{"compound": "near-interface V_N in a SiO2/Si3N4 stack", "system": "z = 6.2 Å into a-Si3N4 (z = 0 at interface 2), bonding neighbors: 3 Si", "method": "DFT-HSE06", "remark": "one site in one model; a metastable level; this method missed its lab check; includes rebonding", "energy of the vertical -2 → -3 charge transition level measured from the valence band edge of amorphous Si3N4 [eV]": 4.26, "E_relax after vertical transition (-2 → -3) [eV]": 1.03, "energy of the vertical -3 → -2 charge transition level measured from the valence band edge of amorphous Si3N4 [eV]": 2.23, "E_relax after vertical transition (-3 → -2) [eV]": 1.00, "mass-weighted distortion ΔQ (-2/-3) [amu^½ Å]": 2.8}